Simulation summary

HSE06-D3(BJ)//r2SCAN+rVV10 gives the ligand transfer F* + CCl4 → Cl* + CFCl3, which hands Cl to the added Zr atom (originally bonded to 6 F) on (100) surface of β-ZrF4 with one ZrF4 unit added (surface area of 1.54 nm² per cell) (remark: r2SCAN+rVV10 missed its lab check on barriers; the saddle may be that of another motion) an energy barrier from the adsorbed state of 0.65 eV, a relative energy of the transition state, with the separated reactants as zero of 0.26 eV, a backward barrier from the adsorbed product state of 0.47 eV and an overall activation energy with desorption included, taken as the largest climb from any state to a later one of 0.65 eV.